Simulation summary

Crystal, System, Functional, Shortest La–Si distance among the neighbors of La and of its initial site [Å], Radial force constant for the shortest La–Si contact (counting Si atoms neighbouring La or its unrelaxed site) [eV/Å²], "Length of each of the 2 shortest La–C contacts, counting neighbors of La and of its unrelaxed position [Å]", Spring constant for stretching between lanthanum and each of the 2 closest carbon atoms adjacent to it or to its initial position [eV/Å²], La–Si distance for the 2nd to 3rd nearest Si atoms among the neighbors of La and of its initial site [Å], Longitudinal force constant between La and each of the 2nd to 3rd nearest Si atoms neighboring it or its starting site [eV/Å²]
4H-SiC, "La on the C site (LaC), 4H, hexagonal C site, q=+2, 1 unpaired e⁻, La displaced from the lattice site", DFT (r2SCAN), 2.59, 9.3, 2.66, 2.5, 2.68, 7.7